Computed values

the bimolecular gas-phase abstraction step OH + SiH3N(CH3)2 → H2O + SiH2N(CH3)2 was studied in r2SCAN-D4//ωB97X-D3(BJ) (remark: the same calculation in ωB97M-V missed its lab check on activation energies), where its activation enthalpy ΔH‡ at 298 K for the doublet pathway from isolated reactants equals -24.3 kJ/mol. Within PW6B95-D3(BJ)//ωB97X-D3(BJ), the gas-phase reaction MoOCl4 + SiH3OH → MoO(OSiH3)Cl3 + HCl (second reactant: a molecular model of a lone silanol, in its smallest model; surface modeled: silica) (remark: not checked against measurements) is found to have a ΔH‡ (298 K, singlet path, vs. separated reactants) of 14.9 kJ/mol. the gas-phase reaction Sc(NMe2)3 + H2O → Sc(NMe2)2(OH) + HNMe2 was studied in CCSD(T)//ωB97M-V (remark: not checked against measurements; the saddle lies below the separated products; the reactants first form a complex; the barrier from the reactants' complex may be much higher), where its one-step enthalpic barrier at 298 K, measured from the isolated reactants equals -90.8 kJ/mol. the gas-phase reaction SbH2(NEt2) → SbH3 + EtN=CHMe was studied in r2SCAN-D4//PBE0-D3(BJ) (remark: not checked against measurements), where its single-step enthalpy barrier at 298 K equals 237.7 kJ/mol. the gas-phase reaction Al(CH3CH(CH3)O)(CH3)2 + SiCl(OSiH3)3 → Al(CH3)2Cl + Si(OSiH3)3(OCH(CH3)2) (second reactant: a molecular model of a chloride; surface modeled: silica) was studied in PW6B95-D3(BJ)//ωB97X-D3(BJ) (remark: not checked against measurements), where its ΔH‡ (298 K, singlet path, vs. separated reactants) equals -39.9 kJ/mol. the gas-phase reaction Ga(vinyl)3 → GaH(vinyl)2 + C2H2 was studied in ωB97M(2)//PBE0-D3(BJ) (remark: not checked against measurements), where its single-step enthalpy barrier at 298 K equals 223.5 kJ/mol. Within PBE0-D3(BJ), the gas-phase reaction Zr(nPr)(OMe)3 → ZrH(OMe)3 + propene (remark: not checked against measurements) is found to have a single-step enthalpy barrier at 298 K of 126.4 kJ/mol and a single-step entropy of activation, ΔS‡, at 298 K and 1 bar of -12 J/(mol K). the gas-phase reaction SiCl(CH3)3 + Si(OOH)(OSiH3)3 → Si(CH3)3(OOSi(OSiH3)3) + HCl (second reactant: a molecular model of a hydroperoxide; surface modeled: silica) was studied in r2SCAN-D4//ωB97X-D3(BJ) (remark: not checked against measurements), where its ΔH‡ (298 K, singlet path, vs. separated reactants) equals 93.7 kJ/mol. the gas-phase reaction GaMe2(NHtBu) → GaMe2(NH2) + Me2C=CH2 was studied in r2SCAN-D4//PBE0-D3(BJ) (remark: not checked against measurements), where its single-step enthalpy barrier at 298 K equals 278.3 kJ/mol. Within PBE0-D3(BJ)//ωB97X-D3(BJ), the gas-phase abstraction AlCl3 + SiH3 → AlCl2 + SiH3Cl (remark: the same calculation in ωB97M-V missed its lab check on activation energies; the saddle lies below the separated products) is found to have an activation enthalpy ΔH‡ at 298 K for the doublet pathway from isolated reactants of 4.8 kJ/mol. Within PBE0-D3(BJ)//ωB97X-D3(BJ), the gas-phase reaction HfI4 + SiCl(OSiH3)3 → HfClI3 + SiI(OSiH3)3 (second reactant: a molecular model of a chloride; surface modeled: silica) (remark: not checked against measurements; another of the model's groups binds in the highest saddle, which may lie too low) is found to have a ΔH‡ (298 K, singlet path, vs. separated reactants) of 52.0 kJ/mol. Within ωB97M-V//PBE0-D3(BJ), the gas-phase reaction SbH2(iPr) → SbH + C3H8 (remark: not checked against measurements; the products need a change of spin) is found to have a single-step enthalpy barrier at 298 K of 174.7 kJ/mol, a one-step activation free energy at 298 K and 1 bar of 174 kJ/mol, a one-step activation free energy at 500 K and 1 bar of 174 kJ/mol and a one-step activation free energy at 700 K and 1 bar of 174 kJ/mol. the gas-phase reaction Si(CH3)3(OCH3) + Si(CH3)(OSiH3)3 → Si(CH3)4 + Si(OCH3)(OSiH3)3 (second reactant: a molecular model of a methyl; surface modeled: a low-k organosilicate) was studied in r2SCAN-D4//ωB97X-D3(BJ) (remark: not checked against measurements), where its ΔH‡ (298 K, singlet path, vs. separated reactants) equals 222.4 kJ/mol. the gas-phase reaction AlMeCl2 + NH3 → AlCl2(NH2) + CH4 was studied in ωB97M(2)//PBE0-D3(BJ) (remark: not checked against measurements; the barrier from the reactants' complex may be much higher), where its one-step enthalpic barrier at 298 K, measured from the isolated reactants equals 19.3 kJ/mol. the gas-phase oxidative addition Ru(cymene) + HI → RuH(cymene)I (cymene: p-cymene) was studied in PBE0-D3(BJ)//ωB97X-D3(BJ) (ωB97X-V for some structures) (remark: the same calculation in ωB97M-V missed its lab check on activation energies), where its enthalpy of activation at 298 K (triplet pathway, from separated reactants) equals -72.5 kJ/mol. Within r2SCAN+rVV10//PBE0-D3(BJ), the gas-phase reaction Co(Me-amd)2 → Co(Me-amd)(CH3) + CH3NCNCH3 (Me-amd: N,N'-dimethylacetamidinate) (remark: the same calculation in ωB97M-V missed its lab check on main-group barriers; the saddle lies below the separated products; a ground state's spin is unsure; a bond opens before this saddle, over an unknown barrier) is found to have a single-step activation enthalpy at 298 K of 214.0 kJ/mol.